Computed values

Q: What does optPBE-vdW give for a neutral missing palladium atom in K$_{2}$PdF$_{4}$ [P4/mmm] (calculated in a cell of 28 atoms) (remark: doubtful: the moment doesn't fit the electron count, so bands are partly filled on this k-mesh)?
A: The net magnetic moment of the simulation cell (spin only) is 0.694 μB and the max. atomic spin moment m$_{s}$ is 0.155 μB.

Q: What does TM give for bismuth substituting for antimony in La$_{3}$Mn$_{2}$Sb$_{3}$O$_{14}$ [R$\bar{3}$m] (sublattice concentration 1/6)?
A: The net magnetic moment of the simulation cell (spin only) is 18 μB and the max. atomic spin moment m$_{s}$ is 4.450 μB.

Task: estimate the r2SCAN result for Mn substituting for Te (4-fold site) in Ga2Te5 [I4/m] (1 in 20).
Answer: net magnetic moment of the simulation cell (spin only) 5 μB and max. atomic spin moment m$_{s}$ 4.647 μB

Task: estimate the r2SCAN result for vanadium substituting for silicon in HfSiO$_{4}$ [I4$_{1}$/amd] (sublattice concentration 1/8).
Answer: net magnetic moment of the simulation cell (spin only) 1 μB and max. atomic spin moment m$_{s}$ 0.769 μB

Q: What does PBEsol give for Sb substituting for Te in K3TaSeTe3 [R3m] (1 in 12)?
A: The net magnetic moment of the simulation cell (spin only) is 1 μB and the max. atomic spin moment m$_{s}$ is 0.254 μB.

Task: estimate the PBEsol result for Cu substituting for Ga in orthorhombic LaGaO3 [Pnma] (1 in 8).
Answer: net magnetic moment of the simulation cell (spin only) 2 μB and max. atomic spin moment m$_{s}$ 0.909 μB

Task: estimate the PBEsol result for cadmium substituting for sodium in NaMgSb [P4/nmm] (6.25% Cd substitution) (remark: doubtful: the moment doesn't fit the electron count, so bands are partly filled on this k-mesh).
Answer: net magnetic moment of the simulation cell (spin only) 0.748 μB and max. atomic spin moment m$_{s}$ 0.116 μB

Q: What does r2SCAN give for zinc substituting for chromium in Mg$_{2}$InCr$_{3}$S$_{8}$ [R$\bar{3}$m] (sublattice concentration 1/6) (remark: not the ground state)?
A: The net magnetic moment of the simulation cell (spin only) is 14 μB and the max. atomic spin moment m$_{s}$ is 2.919 μB.